Co3Mn (0001) [R-3m], 15.8 Å film by r2SCAN meta-GGA (remark: doubtful: the result may owe much to the strain of another method's geometry) → magnetic moment per atom 2.09 μB/atom
MnNiP [P4/nmm] by DFT (PBEsol) → magnetic moment per atom 0.67 μB/atom
monoclinic HO2Tb by GAM → magnetic moment per atom 1.50 μB/atom
AuCrTe2 [R-3m], (10-10) surface, 4.6 Å film by HSE06 hybrid DFT → magnetic moment per atom 0.79 μB/atom
Sc2RuSn, (110) film, about 9 Å thick (on the ordered crystal's own axes), with Fe for the outermost Ru by DFT (PBEsol) → magnetic moment per atom 0.13 μB/atom
Co5Pd3 (11-20) [R3m], 3.9 Å film by r2SCAN meta-GGA → magnetic moment per atom 1.38 μB/atom
Br6CrCs2Li [P-3m1] by HSE06 hybrid DFT → magnetic moment per atom 0.30 μB/atom
MnTa (110) [Pm-3m], 8.6 Å film by HSE06 hybrid DFT → magnetic moment per atom 0.52 μB/atom
F6FeLiRa (11-20) [P312], 10.6 Å film by HISS → magnetic moment per atom 0.56 μB/atom
NiCu [P63/mmc], (10-10) surface, 4.3 Å film by DFT-LDA → magnetic moment per atom 0.18 μB/atom
Al3CoNi2Ru2 [R3m] by r2SCAN+rVV10 → magnetic moment per atom 0.36 μB/atom
CoFe4 (10-10) [P-3m1], 6.3 Å film by HSE06 hybrid DFT → magnetic moment per atom 2.68 μB/atom
Cs2F4V [I4/mmm] by HSE06 hybrid DFT (remark: not the ground state) → magnetic moment per atom 0.43 μB/atom
O6SnV2 (11-20) [P-31m], 4.9 Å film by HSE06 hybrid DFT → magnetic moment per atom 0.00 μB/atom
PtPdNi2 [R-3m] by r2SCAN meta-GGA → magnetic moment per atom 0.60 μB/atom
CuFeSb, (100)-oriented slab, about 8 Å thick, with Ag for the outermost Cu by HSE06 hybrid DFT → magnetic moment per atom 1.00 μB/atom
Co2Ni2Pt, (110)-oriented slab, about 7 Å thick (on the ordered crystal's own axes), with Pd for the outermost Pt by HSE06 hybrid DFT (remark: doubtful: the cells may be in different spin or electronic states, so their differences needn't come from the stated change) → magnetic moment per atom 1.25 μB/atom
HfO6V2 (110) [C2/m], 12.9 Å film by HSE06 hybrid DFT → magnetic moment per atom 0.22 μB/atom
Fe7Co2 [P-3m1] by DFT (PBEsol) → magnetic moment per atom 2.28 μB/atom
MnB [Cmcm], (001) surface, 8.8 Å film by r2SCAN meta-GGA → magnetic moment per atom 1.14 μB/atom
S2Se2SnV [Pm], freestanding sheet, 2 layers by r2SCAN+D3(BJ) → magnetic moment per atom 0.18 μB/atom
CrN5Nb4 (001) [I4/m], 8.6 Å film by HSE12s → magnetic moment per atom 0.33 μB/atom
Ba6FeCoC8 [P-1] by WC → magnetic moment per atom 0.08 μB/atom
Nb4Mn5Al [P4/mmm], (110) surface, 8.6 Å film by HSE06 hybrid DFT → magnetic moment per atom 0.89 μB/atom
Mn4GaAl [Cmmm], (100) surface, 3.9 Å film by HSE06 hybrid DFT → magnetic moment per atom 2.48 μB/atom
GeMn2 (001) [I4/mmm], 6.1 Å film by r2SCAN meta-GGA → magnetic moment per atom 1.51 μB/atom
Cu2GdGe2 (100) [I4/mmm], 6.0 Å film by HSE06 hybrid DFT → magnetic moment per atom 1.52 μB/atom
Co4Ni5 (100) [I4/mmm], 7.4 Å film by HSE06 hybrid DFT → magnetic moment per atom 1.34 μB/atom
CrRbSe2 (11-20) [R-3m], 3.8 Å film by mBEEF → magnetic moment per atom 0.75 μB/atom
Fe3Pd2Pt (110) [Pmmm], 4.3 Å film by HSE06 hybrid DFT → magnetic moment per atom 1.87 μB/atom
Al5MnPd4 (110) [P4/mmm], 8.5 Å film by r2SCAN meta-GGA → magnetic moment per atom 0.34 μB/atom
Co2Cu2Pt (110) [Immm], 6.3 Å film by DFT (PBEsol) → magnetic moment per atom 0.72 μB/atom